A (1 3 1) slab of orthorhombic FeCo3B2 [Fmm2, No. 42] (slab: large) was studied in r²SCAN, where its DFT-r2SCAN H2O adsorption energy equals -0.72 eV, its DFT-r2SCAN NH3 adsorption energy equals -1.11 eV and its ΔEad(H2O) − ΔEad(NH3) from DFT with r²SCAN equals 0.39 eV.

Within r²SCAN, the (21-31) surface of CaCu3Pt3O8 [R3] (slab: large) is found to have a DFT-r2SCAN H2O adsorption energy of -1.36 eV, a DFT-r2SCAN NH3 adsorption energy of -2.17 eV and a ΔEad(H2O) − ΔEad(NH3) from DFT with r²SCAN of 0.81 eV.

The (210) surface of FeCo3B4 [Pm] (slab: large) was studied in r²SCAN, where its DFT-r2SCAN H2O adsorption energy equals -0.66 eV, its DFT-r2SCAN NH3 adsorption energy equals -1.05 eV and its ΔEad(H2O) − ΔEad(NH3) from DFT with r²SCAN equals 0.39 eV.

Within r²SCAN, a (0 0 1) slab of matlockite-type DyOCl is found to have a DFT-r2SCAN H2O adsorption energy of -0.60 eV.

A (10-11) slab of hexagonal WB2 [P-6m2, No. 187] (slab: large) was studied in r²SCAN, where its DFT-r2SCAN H2O adsorption energy equals -1.00 eV, its DFT-r2SCAN NH3 adsorption energy equals -1.46 eV and its ΔEad(H2O) − ΔEad(NH3) from DFT with r²SCAN equals 0.46 eV.

Within r²SCAN, a (0001) slab of rhombohedral NaNiVO4 [R-3, No. 148] (slab: large) is found to have a DFT-r2SCAN H2O adsorption energy of -0.70 eV.

A (0 0 1) slab of tetragonal IrCu3 [P4/nmm, No. 129] (slab: large) was studied in r²SCAN, where its DFT-r2SCAN H2O adsorption energy equals -0.43 eV, its DFT-r2SCAN NH3 adsorption energy equals -0.72 eV and its ΔEad(H2O) − ΔEad(NH3) from DFT with r²SCAN equals 0.30 eV.

A (3 1 1) slab of tetragonal Cu15Sb4BTe20 [P-4, No. 81] (slab: large) was studied in r²SCAN, where its DFT-r2SCAN H2O adsorption energy equals -0.35 eV, its DFT-r2SCAN NH3 adsorption energy equals -1.21 eV and its ΔEad(H2O) − ΔEad(NH3) from DFT with r²SCAN equals 0.87 eV.

A (0001) slab of hexagonal CoIr4 [P63/mmc, No. 194] (slab: large) was studied in r²SCAN, where its DFT-r2SCAN H2O adsorption energy equals -0.49 eV.

Within r²SCAN, the (001) surface of IrPt [P4/nmm] (slab: large) is found to have a DFT-r2SCAN H2O adsorption energy of -0.39 eV.

A (0 1 0) slab of orthorhombic Ru7IrO16 [Immm, No. 71] was studied in r²SCAN, where its DFT-r2SCAN H2O adsorption energy equals -1.27 eV, its DFT-r2SCAN NH3 adsorption energy equals -1.76 eV and its ΔEad(H2O) − ΔEad(NH3) from DFT with r²SCAN equals 0.48 eV.

Within r²SCAN, a (1 1 0) slab of monoclinic OsRh31Ge16 [Pm, No. 6] is found to have a DFT-r2SCAN H2O adsorption energy of -0.55 eV, a DFT-r2SCAN NH3 adsorption energy of -1.00 eV and a ΔEad(H2O) − ΔEad(NH3) from DFT with r²SCAN of 0.45 eV.

A (1 0 1) slab of tetragonal Ni12Ga4B [P4/mmm, No. 123] (slab: large) was studied in r²SCAN, where its DFT-r2SCAN H2O adsorption energy equals -0.53 eV, its DFT-r2SCAN NH3 adsorption energy equals -1.08 eV and its ΔEad(H2O) − ΔEad(NH3) from DFT with r²SCAN equals 0.54 eV.

Within r²SCAN, a (0 0 1) slab of monoclinic Ni9Au2O13 [P2/m, No. 10] (slab: large) is found to have a DFT-r2SCAN H2O adsorption energy of -1.83 eV.

Within r²SCAN, a (1 0 1) slab of monoclinic Mo3OsPt2 [P21/m, No. 11] is found to have a DFT-r2SCAN H2O adsorption energy of -0.64 eV, a DFT-r2SCAN NH3 adsorption energy of -1.17 eV and a ΔEad(H2O) − ΔEad(NH3) from DFT with r²SCAN of 0.53 eV.

A (0 1 0) slab of orthorhombic CuPt2O3 [Ama2, No. 40] was studied in r²SCAN, where its DFT-r2SCAN H2O adsorption energy equals -1.39 eV, its DFT-r2SCAN NH3 adsorption energy equals -1.68 eV and its ΔEad(H2O) − ΔEad(NH3) from DFT with r²SCAN equals 0.29 eV.

Within r²SCAN, the (210) surface of Co3IrSi2P2 [P21] (slab: large) is found to have a DFT-r2SCAN H2O adsorption energy of -0.69 eV, a DFT-r2SCAN NH3 adsorption energy of -1.31 eV and a ΔEad(H2O) − ΔEad(NH3) from DFT with r²SCAN of 0.62 eV.

Within r²SCAN, a (0001) slab of rhombohedral Cu15O8 [R-3m, No. 166] (slab: large) is found to have a DFT-r2SCAN H2O adsorption energy of -1.06 eV, a DFT-r2SCAN NH3 adsorption energy of -1.62 eV and a ΔEad(H2O) − ΔEad(NH3) from DFT with r²SCAN of 0.55 eV.

A (1 1 1) slab of cubic Cu6ZnO8 [Fm-3m, No. 225] was studied in r²SCAN, where its DFT-r2SCAN H2O adsorption energy equals -0.49 eV.

A (1 1 0) slab of tetragonal CuSiP2 [I-42d, No. 122] (slab: large) was studied in r²SCAN, where its DFT-r2SCAN H2O adsorption energy equals -0.78 eV.

Within r²SCAN, the (0001) surface of Ti2Mo2Rh2C2N [P63mc] (slab: large) is found to have a DFT-r2SCAN H2O adsorption energy of -0.45 eV, a DFT-r2SCAN NH3 adsorption energy of -0.83 eV and a ΔEad(H2O) − ΔEad(NH3) from DFT with r²SCAN of 0.38 eV.

Within r²SCAN, the (001) surface of ZrPt2Cu [Pmmn] is found to have a DFT-r2SCAN H2O adsorption energy of -0.63 eV, a DFT-r2SCAN NH3 adsorption energy of -0.90 eV and a ΔEad(H2O) − ΔEad(NH3) from DFT with r²SCAN of 0.27 eV.

Within r²SCAN, a (0 1 1) slab of orthorhombic Cu6PtO8 [Immm, No. 71] (slab: large) is found to have a DFT-r2SCAN H2O adsorption energy of -1.38 eV, a DFT-r2SCAN NH3 adsorption energy of -2.03 eV and a ΔEad(H2O) − ΔEad(NH3) from DFT with r²SCAN of 0.65 eV.

Within r²SCAN, the (001) surface of scheelite-type ScVO4 [I41/a] (slab: large) is found to have a DFT-r2SCAN H2O adsorption energy of -0.97 eV, a DFT-r2SCAN NH3 adsorption energy of -1.04 eV and a ΔEad(H2O) − ΔEad(NH3) from DFT with r²SCAN of 0.070 eV.

Within r²SCAN, a (2 1 -1) slab of monoclinic LiCu5Pt6O12 [P2/m, No. 10] is found to have a DFT-r2SCAN H2O adsorption energy of -1.36 eV, a DFT-r2SCAN NH3 adsorption energy of -2.08 eV and a ΔEad(H2O) − ΔEad(NH3) from DFT with r²SCAN of 0.72 eV.

A (0 1 1) slab of monoclinic Ni25RhPt5AuGe30BAs [Pm, No. 6] (slab: large) was studied in r²SCAN, where its DFT-r2SCAN H2O adsorption energy equals -0.50 eV, its DFT-r2SCAN NH3 adsorption energy equals -1.29 eV and its ΔEad(H2O) − ΔEad(NH3) from DFT with r²SCAN equals 0.79 eV.

A (1 0 3) slab of tetragonal Ni2Pt [I4/mmm, No. 139] was studied in r²SCAN, where its DFT-r2SCAN H2O adsorption energy equals -0.58 eV, its DFT-r2SCAN NH3 adsorption energy equals -0.98 eV and its ΔEad(H2O) − ΔEad(NH3) from DFT with r²SCAN equals 0.40 eV.

Within r²SCAN, the (021) surface of Ir8Ge7B [Pm] (slab: large) is found to have a DFT-r2SCAN H2O adsorption energy of -0.45 eV, a DFT-r2SCAN NH3 adsorption energy of -0.88 eV and a ΔEad(H2O) − ΔEad(NH3) from DFT with r²SCAN of 0.43 eV.

The (111) surface of Ni8Pt8B [I4/mmm] (slab: large) was studied in r²SCAN, where its DFT-r2SCAN H2O adsorption energy equals -0.66 eV, its DFT-r2SCAN NH3 adsorption energy equals -1.45 eV and its ΔEad(H2O) − ΔEad(NH3) from DFT with r²SCAN equals 0.79 eV.

The (001) surface of Ba2Mg5Ag5 [Pmmm] was studied in r²SCAN, where its DFT-r2SCAN H2O adsorption energy equals -0.78 eV, its DFT-r2SCAN NH3 adsorption energy equals -0.78 eV and its ΔEad(H2O) − ΔEad(NH3) from DFT with r²SCAN equals 0.00 eV.

The (010) surface of Os3Ir [Pmmn] was studied in r²SCAN, where its DFT-r2SCAN H2O adsorption energy equals -0.65 eV, its DFT-r2SCAN NH3 adsorption energy equals -1.24 eV and its ΔEad(H2O) − ΔEad(NH3) from DFT with r²SCAN equals 0.59 eV.

Within r²SCAN, the (001) surface of Ni3PdPt6B [Cmcm] (slab: large) is found to have a DFT-r2SCAN H2O adsorption energy of -0.46 eV, a DFT-r2SCAN NH3 adsorption energy of -1.01 eV and a ΔEad(H2O) − ΔEad(NH3) from DFT with r²SCAN of 0.55 eV.